DFT results

We ran rev-vdW-DF2//r2SCAN+rVV10 on the reaction O-TaCl4* + SiH4 → O-TaHCl3* + SiH3Cl (ligand swap with a co-reactant; following O-H* + TaCl5 → O-TaCl4* + HCl; the grafted Ta is bonded to one O and one OH of the surface) on alpha-cristobalite SiO2 (101) surface, single silanol coverage 4.9 /nm² (1.63 nm² cell) (remark: not checked against measurements) and found that its activation barrier (from the adsorbed state) is 0.99 eV, its transition-state energy (relative to the separated reactants) is 0.73 eV, its reverse barrier (from the adsorbed products) is 0.45 eV and its overall barrier (largest rise from any state to a later one, desorption included) is 0.99 eV.
When the etch step (*Si)3Si(OH) + HCl(g) → (*Si)3SiCl + H2O(g) (HCl replacing OH) on Si(111):OH (one OH bound to each first-layer Si) (1.15 nm² cell) is calculated with HSE06-D3(BJ)//r2SCAN+rVV10 with a CCSD(T) cluster correction (remark: r2SCAN+rVV10 missed its lab check on barriers; a higher saddle may lie on the way; a lower path may exist; the saddle covers only a later part of the step), the activation barrier (from the start of the path) is 0.60 eV and the transition-state energy (relative to the separated reactants) is 0.26 eV.
We ran optB88-vdW//r2SCAN+rVV10 on the reaction BuNH2 → C4H11N* (in which the surface's N-Si bond parts; BuNH2 = butylamine) on amorphous Si3N4, surface groups: 4.3 NH2/nm² + 4.3 NH/nm² (1.16 nm² cell) (remark: r2SCAN+rVV10 missed its lab check on barriers; its edge-sharing tetrahedra may be unusually reactive; one patch of a glass that a learned potential made; the slab has a lower form) and found that its activation barrier (from the adsorbed state) is 1.00 eV and its transition-state energy (relative to the separated reactants) is 0.05 eV.